Calculated properties

We ran r2SCAN+rVV10 on an α-In2Se3-type monolayer of AlInSe3 (Se-Al-Se-In-Se from the bottom) (the polar form is the one with its fourfold metal below, in a form that is polar, but stacked as AbBaC, on the polar form's lattice) (remark: not checked against measurements) and found that its relative energy (polar phase set to zero) is -3.56 meV per 5-atom cell. When Ti substituting for Si at the coincidence interface of tetragonal WSi₂(110) with Si-terminated 3C-SiC(111) (solute coverage 1 atom per 0.71 nm², 4:9 coincidence cell, 0.2° rotation, SiC strained -1.7% and -2.5%) is calculated with DFT-PBEsol (remark: the same calculation in r2SCAN missed its lab check; an idealized interface, with no sites tried inside the SiC), the Rice-Wang ΔW_sep per solute, solute retained on the cleaved WSi₂ surface (< 0 embrittling) is 0.21 eV. When Ag diffusing by the vacancy mechanism in rhodium silicide in No. 62 (substitutional on the Rh site, paired with a Rh vacancy, b < a < c setting) is calculated with DFT-r2SCAN (remark: not checked against measurements; an upper bound; activation energies built on it missed their lab check), the migration energy along [010] is 3.18 eV, the upper estimate of the hopping barrier for two-dimensional migration within the (001) plane is 3.32 eV, the upper bound on the migration barrier for three-dimensional diffusion is 3.40 eV and the energy of the highest solute–vacancy exchange transition state above the lowest-energy solute–vacancy pair is 2.36 eV. We ran DFT-PBEsol on Heᵢ migration in zinc-blende gallium arsenide in No. 216 (path: the lowest for long-range travel, charge 0) (remark: the same calculation in r2SCAN missed its lab check) and found that its minimum eigenvalue of ΔPij = Pij(saddle) − ⟨Pij(ground state)⟩, averaged over orientations, P being the elastic dipole tensor (positive for expansion) is -1.8 eV, its intermediate principal component of the activation elastic dipole, saddle point minus orientation-averaged ground state (positive if it expands the crystal) is 2.7 eV and its highest principal value of the activation elastic dipole tensor (saddle point minus orientation-averaged ground state, positive for expansion) is 2.7 eV. When the aqueous oxidation of the Si-Ge bond of SiH2-Ge on an edge of a ten-atom cage cut from silicon and capped with H, as on a (100) face, with Si elsewhere (a cluster model of SiGe) by peracetic acid (3 additional explicit water molecules, 1 M etchant, single-step oxidation) is calculated with ωB97M-V/C-PCM//B3LYP-D4 (remark: this method missed its lab check; the change with temperature is unreliable; a structure keeps a stray imaginary mode; ωB97M-V's barriers for Ge and SiGe are far above those from measured etch rates), the common logarithm of the transition-state theory (TST) rate per bond per second in 1 molar etchant at 80 °C is -8.4. We ran harmonic transition-state theory on RPBE//rev-vdW-DF2 on the dissociation step *CHCHCCHC → *CHCHCCH + *C on the Al-terminated (100) facet of NiAl and found that its log10(k1/s⁻¹), forward step, T = 200 °C is -0.2, its log10(k1/s⁻¹), forward step, T = 300 °C is 2.1, its log10(k1/s⁻¹), forward step, T = 400 °C is 3.7 and its log10 of the reverse rate constant in s⁻¹ at 300 °C, per site at unit coverages is -2.3. We ran ωB97M-V//r2SCAN+rVV10 on H₂ adsorbed on hydroxylated m-HfO₂(001), 7.6 bridging OH nm⁻² (coverage 0.95 × 10¹⁴ cm⁻², molecular state) (remark: not checked against measurements) and found that its E_ads (negative for stable adsorption) is -0.14 eV. When an ordered monolayer of the thiol C6H5F9S (R-SH → RS* + ½ H2, R = 1H,1H,2H,2H-perfluorohexyl) on bare TiN(100) (2.8 molecules per nm², 1 per cell) is calculated with optB88-vdW on rev-vdW-DF2 geometries (remark: this kind of calculation missed its lab check; such changes were mostly too negative; noisy by about 0.05 eV), the WF shift vs. uncoated substrate is 1.45 eV. We ran rev-vdW-DF2//r2SCAN+rVV10 on the ligand transfer O* + SF4 → O-SF3* + F*, which hands F to a top La atom (originally bonded to 6 O) on bare hexagonal La2O3(0001) (1.20 nm² cell) (remark: not checked against measurements) and found that its reaction barrier with respect to the adsorbed reactant is 0.01 eV, its transition-state energy vs. reactants at infinite separation is -1.28 eV and its reverse activation energy is 0.33 eV. We ran r2SCAN+rVV10 on the etch step *YF2 + HCl(g) → *YF2-Cl + H (on 1 O) (HCl splitting its H-Cl bond) on fluorinated bixbyite Y₂O₃(111) at 9.3 F/nm² (site Y initially bonded to O at 2.20, 2.22, 2.28, 2.33 Å and F at 2.29, 2.38 Å, 1.94 nm² cell) (remark: not checked against measurements; no saddle was found; the barrier from the intact adsorbed state is unknown; the surface has many forms, and lower ones may exist) and found that its barrier height above the first point on the reaction path is 0.00 eV. When the gas-phase dissociative ionization e⁻ + Pt(MeCp)Me2(NH2) → Pt(MeCp)Me2 + NH2⁺ + 2 e⁻ is calculated with r2SCAN-D4//ωB97X-D3(BJ) (remark: not checked against measurements), the 0 K thermochemical threshold energy is 13.13 eV. We ran DD-r2SCAN on the vacancy-H pair (v_C–Hᵢ) in diamond (carbon) (total magnetic moment 2 μB for q = -1 and 1 μB for q = -2) (remark: such values missed their lab check) and found that its free-to-bound emission linewidth at 0 K (electron capture in charge state -1) is 0.26 eV and its photoluminescence linewidth at 0 K for recombination of a valence-band hole with the defect in charge state -2 is 0.26 eV. We ran rev-vdW-DF2 on Nb(CH₃)₃Cl₂ adsorbed on the N(CH₃)₂-precovered Si-terminated NbSi₂(101̄2) surface (3.3 N(CH₃)₂/nm²) (supercell area of 1.53 nm²) (remark: the layer rearranges into a higher form than its reference, and a lower one may exist; the search may have missed a lower arrangement of the layer) and found that its Bader charge on the adsorbate (net) is -1.28 e, its change in surface work function after adsorption is 0.20 eV and its maximum harmonic vibrational wavenumber of the adsorbate is 3027 1/cm. We ran DD-PBE0 on HSE06 geometries on the La-vacancy pair (La_Zr–v_O) in baddeleyite (zirconium dioxide) (charge 0, spin 1/2, on the O site with 3 Zr at a mean 2.09 Å, about C1 symmetry, nucleus: Zr with 6 O at 2.07 to 2.17 Å, 3.6 Å from the atom with the most spin) and found that its net spin within the atom's Voronoi cell is 0.242 electrons. When wurtzite AlN with Si on 2.08% of the cation sites and C on 2.08% of the anion sites (stress-free, one quasi-random Al47SiCN47 cell, uniform polarization reversal through the layered hexagonal structure) is calculated with DFT-r2SCAN (remark: the same calculation in r2SCAN+rVV10 missed its lab check; real films switch at far lower fields), the forward intrinsic coercive field (maximum-slope estimate from the switching path) is 32.9 MV/cm and the backward-switching intrinsic Ec, from the steepest gradient of the energy–polarization path is 32.7 MV/cm. When the pre-reaction complex of the gas-phase protolysis Ga(CH₃)₃ + CH₃CH₂OH → Ga(CH₃CH₂O)(CH₃)₂ + CH₄ (in the singlet electronic state) is calculated with ωB97M-V//ωB97X-D3(BJ) (remark: not checked against measurements), the enthalpy minus the summed enthalpies of the isolated reactants, all at 298 K is -54.1 kJ/mol. We ran DFT-r2SCAN on an O atom (bonded to 1 In, 1 Ga and 2 Zn; 2.56 Å from the defect) at an O vacancy holding one H (charge -1; as H on metal; the missing O was bonded to 2 In and 2 Zn; nearest metals In at 1.6 Å, In at 2.0 Å, Zn at 2.1 Å, Zn at 3.2 Å and Zn at 3.5 Å) in amorphous mixed oxide of indium, gallium and zinc in the atomic proportions 5:1:3 (remark: such values missed their lab check; a learned potential made the glass; metals trap two of the electrons, and in HSE06 such forms are almost never as stable as charge +1) and found that its ¹⁷O quadrupole coupling C_Q (eQV_zz/h) is 2.25 MHz and its quadrupole asymmetry parameter η is 0.81. When the band of the antisymmetric N-C stretch of CH3 bonded to N (3 modes per cell) at the reacting site after the step Zn-O-H* + Hf(NMe2)4 → Zn-O-Hf(NMe2)3* + HNMe2 (earlier: ZnMe2 binds at O-H and loses Me as CH4, then H2O replaces the grafted group's Me with OH, releasing CH4) on α-cristobalite SiO2(101) with 4.9 single silanols per nm² (1.6 nm² cell) is calculated with rev-vdW-DF2 (remark: the product may have lower forms), the avg. bond length (stretching bonds) is 1.460 Å. We ran DFT-HSE06 on V_N near the Si₃N₄/GaN(11̄00) interface (1.6 Å from interface 2 on the GaN side, site with 4 Ga neighbors) (remark: one site in one model; one charge is only metastable; this method missed its lab check) and found that its -1/-2 CTL relative to the GaN VBM is 4.12 eV, its distance below the GaN CBM of the Fermi level at which charge states -1 and -2 have equal formation energy is -0.91 eV, its Fermi level above the amorphous Si₃N₄ VBM at which charge states -1 and -2 have equal formation energy is 3.12 eV and its trap depth below the conduction band of amorphous Si₃N₄, -1/-2 transition is 1.32 eV. We ran r2SCAN+rVV10 on the band of the up-and-down vibration of H bonded to three Ru (mixed with the in-plane vibration of H bonded to three Ru; one mode per cell) at the reacting site after the step BH3 → BH2* + H* on bare ruthenium (0001) substrate (1.0 nm² surface cell) (remark: the product may have lower forms) and found that its contribution of the assigned motion to the band is 79 %. We ran collision-limit rate theory on r2SCAN-D4//ωB97X-D3(BJ) on the exchange reaction MoH₂Cl₃(g) + BH₃(g) → MoH₃Cl₂(g) + BH₂Cl(g) (remark: not checked against measurements; no saddle was found, and the real rate may be far lower; the pair may lose H2 instead) and found that its log10 of an upper limit on the rate constant (cm³ molecule⁻¹ s⁻¹) at 100 °C in the high-pressure limit is -9.8, its log10 of an upper limit on the rate constant (cm³ molecule⁻¹ s⁻¹) at 200 °C in the high-pressure limit is -9.7, its log10 of an upper limit on the rate constant (cm³ molecule⁻¹ s⁻¹) at 300 °C in the high-pressure limit is -9.6 and its log10 of an upper limit on the rate constant (cm³ molecule⁻¹ s⁻¹) at 400 °C in the high-pressure limit is -9.5. When gaseous HfClBr3 (name: tribromochlorohafnium) is calculated with binary-encounter-Bethe (BEB) theory on G0W0 levels//ωB97X-D3(BJ) (remark: not checked against measurements), the peak electron-impact TICS is 19.7 Å² and the electron energy at the peak of the ionisation cross section is 64 eV. When Zn diffusing by the vacancy mechanism in hafnium diboride in No. 191 (Hf-substitutional, in a pair with V_Hf, rich limits at Δμi = 0 or zero vacancy formation energy, whichever is reached first, without other compounds) is calculated with PBEsol on r2SCAN geometries (remark: the same calculation in r2SCAN missed its lab check; may not be converged with the cell's size; an upper bound; diffusion in real samples may be far faster), the activation energy for diffusion including vacancy formation in the hafnium-rich limit is 10.33 eV and the activation energy for diffusion including vacancy formation in the boron-rich limit is 7.09 eV. When an O atom (neighbours Ga at 1.89 Å (which has 4 O), Ga at 1.92 Å (4 O), Ga at 1.97 Å (6 O), Zn at 2.07 Å (6 O)) in a-GaZnO (Ga:Zn = 5:1) (undefected host, quenched structure no. 3, broadening width 1 eV, energies corrected to reproduce the experimental peak in ZnO) is calculated with r2SCAN with a full core hole (remark: not checked against measurements; a learned potential made the glass), the absolute height of the 1st of 3 peaks in the oxygen K-edge absorption spectrum is 1.42 Mb, the oxygen K-edge photoabsorption cross section at peak 2 of 3 is 0.89 Mb and the σ_peak (O K-edge XAS, peak 3 of 3) is 0.54 Mb. When the antipolar Pbca phase of ZrO₂ with La and Ta substituted on 6.25% and 6.25% of the cation sites, respectively (in-plane cell vectors of the polar phase's (001) plane scaled by 0% biaxial strain, own orientation of lowest energy, one special quasi-random Zr₂₈La₂Ta₂O₆₄ cell) is calculated with HSE06 on r2SCAN+rVV10 geometries (remark: not checked against measurements), the relative energy (polar Pca2_1 film = 0) is -5.2 meV per formula unit. When an extra Mo atom in amorphous SiOₓ with x = 1.75 (Fermi level at mid-gap) is calculated with DD-PBE0 on r2SCAN geometries (remark: not checked against measurements; the glass is a bond-switching model; no lower charge was tried), the ground-state charge state is 1 e. When a surface Cl atom (bonded to Zn of the adsorbate; 2.7 Å above the adsorbate-free surface's top heavy atom) beside reacted ZnMe2 (split into CH3ClZn (with Cl from the slab, with no bond to the surface) and CH3 (on Si)) on Si(100)-(2×1), with one Cl on each dimer atom (coverage 0.85 per nm²) is calculated with r2SCAN ΔSCF on r2SCAN+rVV10 geometries (remark: its lab check passed, but had no case like this; other products may be lower), the BE(Cl 2p3/2) relative to E_vac of the surface prior to adsorption (single-line experimental calibration) is 204.16 eV. When a Si atom (bonded to 3 O at 1.70 to 1.91 Å; 0.0 Å from the defect's centre; 1.4 Å into the amorphous SiO2 from the interface) at a regular Si atom (as a self-trapping site) (charge -2; 1.4 Å into the amorphous SiO2 from the interface) in a stack of amorphous SiO₂ with a monoclinic HfO₂(001) overlayer is calculated with PBEsol ΔSCF on HSE06 geometries (remark: atoms' shifts narrowly missed their lab check; one small model of the interface; atoms move off their sites; the frozen core made Si's shifts 12% too large in test molecules), the EB − ⟨EB⟩ for Si 2p (average taken inside the amorphous SiO₂ without the defect) is -2.35 eV, the Si 2p core-level shift in the initial-state approximation, relative to the average for atoms inside the amorphous SiO₂ in the absence of the defect is -1.72 eV and the total minus initial-state Si 2p BE shift, both measured from the mean line inside the amorphous SiO₂ with the defect absent is -0.63 eV. We ran r2SCAN-D4//ωB97X-D3(BJ) on the gas-phase formation of Al(C₂H₅)(CH₃O)₂ and C₂H₆ from Al(C₂H₅)₂(CH₃O) and CH₃OH by protonolysis (remark: the same calculation in ωB97M-V missed its lab check on activation energies) and found that its enthalpy of activation at 298 K (singlet pathway, from separated reactants) is -36.9 kJ/mol. When polar orthorhombic (Pca21) Hf0.75Zr0.25O2 with Ti on 6.25% of the cation sites (stress-free, one quasi-random Hf23Zr7Ti2O64 cell, single domain, axis 1 the long one and 3 along the polarization as counted from fluorite) is calculated with r2SCAN+rVV10 (remark: not checked against measurements), the d33 piezoelectric coefficient is -2.3 pm/V, the d31 piezoelectric coefficient is -4.6 pm/V, the d32 piezoelectric coefficient is -2.3 pm/V, the d15 piezoelectric coefficient is -4.4 pm/V, the d24 piezoelectric coefficient is 7.2 pm/V and the piezoelectric strain coefficient d33,f of a laterally clamped film, along c is -4.20 pm/V. We ran optB88-vdW//rev-vdW-DF2 on the reaction H2* → 2 H* on Al-terminated γ-TiAl(110) precovered with 10.2 CH3 per nm² (1.37 nm² cell) (remark: the same calculation in rev-vdW-DF2 missed its lab check on clean surfaces' barriers; the surface itself rearranges; the layer rearranges into a lower form than its reference; the layer has a lower arrangement that the search missed; counts from the reactant's rearranged layer; may include a further rebuilding of the surface) and found that its activation barrier relative to the adsorbed reactant is 1.36 eV and its reverse activation energy relative to the separately adsorbed products is 2.79 eV. When perovskite CaTiO3 with 6 Hf for Ti in 8 formula units (one quasi-random cell, stress-free, space group P1, pseudocubic axes a ≤ b ≤ c) is calculated with r2SCAN+rVV10 (remark: this method missed its lab check; the cell is polar, so this may be a frozen ferroelectric's response), the soft-mode share of the c-axis lattice permittivity is 0.08.